Simulation summary

Q: What does PET-MAD-S 1.6 (machine-learned potential) give for ReO3-type tungstic oxide (same cell size and shape as ReO<sub>3</sub>)?
A: The VRH shear modulus G is 127.2 GPa, the Hill-averaged Young's modulus is 330.3 GPa, the single-crystal elastic constant C11 is 696.5 GPa, the single-crystal elastic constant C12 is 61.33 GPa, the single-crystal elastic constant C44 is 61.33 GPa and the VRH Poisson's ratio is 0.298.

Q: What does SevenNet-0 (machine-learned potential) give for intermetallic YPb<sub>3</sub> [Pm-3m]?
A: The VRH shear modulus G is 7.59 GPa, the Hill-averaged Young's modulus is 21.65 GPa, the single-crystal elastic constant C11 is 55.29 GPa, the single-crystal elastic constant C12 is 46.66 GPa, the single-crystal elastic constant C44 is 11.07 GPa and the VRH Poisson's ratio is 0.427.

Task: estimate the PBE+D3 result for chalcopyrite zinc tin diarsenide [I-42d].
Answer: VRH shear modulus G 32.07 GPa, Hill-averaged Young's modulus 81.72 GPa, single-crystal elastic constant C11 86.36 GPa, single-crystal elastic constant C12 46.98 GPa, single-crystal elastic constant C13 46.42 GPa and single-crystal elastic constant C33 90.81 GPa
In the lab, ZnSnAs2 (I-42d) shows a Young's modulus of 97.7 GPa.

Task: estimate the MACE-MPA-0+D3(BJ) (machine-learned potential) result for MgGaScO<sub>4</sub> (magnesium gallium scandium oxide) [Imma].
Answer: VRH shear modulus G 72.34 GPa and Hill-averaged Young's modulus 189.2 GPa